HSE06 hybrid DFT predicts that orthorhombic K2BeS2 in Ibam has a calculated band gap of 4.31 eV. r2SCAN+U gives Ba2MnO3 in C2/c a hole mass (at 13° from the normal to the ab plane) of 17 m_e and a hole mass (along b) of 40 m_e. r2SCAN meta-GGA predicts that Na3VO3Se in R3c has a r2SCAN gap without the coupling of 3.16 eV. r2SCAN meta-GGA gives tetragonal La5Ru2Ga in I4/mcm a resistivity times mean free path along worst axis of 33.0 ×10⁻¹⁶ Ω m². r2SCAN meta-GGA predicts that hexagonal HfTiZn6 in P-6m2 has an electrons per atom (filled shells, Hf 5d) of 4.2, a band centre from the Fermi level (filled shells, Hf 5d) of -2.21 eV, an electrons per atom (filled shells, Ti 3d) of 3.4, a band centre from the Fermi level (filled shells, Ti 3d) of -1.46 eV, an electrons per atom (filled shells, Zn 3d) of 9.9 and a band centre from the Fermi level (filled shells, Zn 3d) of -7.54 eV. r2SCAN meta-GGA predicts that tetragonal CoNiPd6 in P4/mmm has a resistivity times mean free path along worst axis of 8.06 ×10⁻¹⁶ Ω m² and a spin polarisation of current of 36 %. r2SCAN meta-GGA predicts that rhombohedral Zr2WMo3 in R-3m has a shear modulus of 68.9 GPa, a Young's modulus of 186 GPa, a Poisson ratio of 0.35, a density of 9.88 g/cm³, a hydrostatic bulk modulus of 203 GPa and a universal anisotropy index of 0.06. r2SCAN+U gives tetragonal Ba2HoUO6 in I4/m an electron density of states mass of 6.7 m_e, an effective density of conduction states at 300 K of 4.4e+20 per cm³, a distance to the next conduction band of its spin of 0.03 eV, a hole density of states mass of 35 m_e, an effective density of valence states at 300 K of 5.3e+21 per cm³ and a distance to the next valence band of its spin of 1.33 eV. HSE06 hybrid DFT predicts that Ra2GdBiO6 in R-3 has a calculated band gap of 3.48 eV. r2SCAN meta-GGA gives TiPt9Zn2 in P4/mmm a quadrupole coupling size (Zn) of 1.18 MHz and a highest NQR line (Zn) of 0.355 MHz. r2SCAN shifted to the HSE06 gap gives AgCuF6 in R-3 a calculated onset above band gap of 0.57 eV, an onset of direct absorption at 10 per μm of 3.18 eV, a direct absorption at 589 nm of 0.00 per μm and an efficiency of an ideal solar cell 0.5 μm thick by direct absorption of 2.7 %. r2SCAN meta-GGA predicts that tetragonal CoPt6Cu in P4/mmm has an elastic constant (C11) of 328 GPa, an elastic constant (C12) of 203 GPa, an elastic constant (C13) of 202 GPa, an elastic constant (C33) of 328 GPa, an elastic constant (C44) of 108 GPa and an elastic constant (C66) of 111 GPa. r2SCAN+rVV10 gives Pu2NiSb4 in P-4m2 a plasma frequency of 2.05 eV, a rms Fermi velocity of 2.72 ×10⁵ m/s, a resistivity times mean free path of 43.8 ×10⁻¹⁶ Ω m², a lowest plasma frequency of 0.78 eV, a highest plasma frequency of 2.45 eV and a resistivity times mean free path along best axis of 32.5 ×10⁻¹⁶ Ω m². r2SCAN meta-GGA gives tetragonal Zr2Cu an interband ε2 (0.5 eV) of 55, an interband ε2 (0.75 eV) of 51, an interband ε2 (1 eV) of 40, an interband ε2 (1.25 eV) of 38, an interband ε2 (1.5 eV) of 32 and an interband ε2 (2 eV) of 21. r2SCAN meta-GGA gives monoclinic TlCrGeS3 in P2_1/m an electron mass (along c) of 0.43 m_e, an electron mass (along b) of 0.54 m_e and an electron mass (normal to the bc plane) of 2.1 m_e. r2SCAN meta-GGA predicts that NiPt in P1 has a shear modulus of 83.0 GPa, a Young's modulus of 221 GPa, a Poisson ratio of 0.33, a density of 15.9 g/cm³, a hydrostatic bulk modulus of 219 GPa and a universal anisotropy index of 0.52.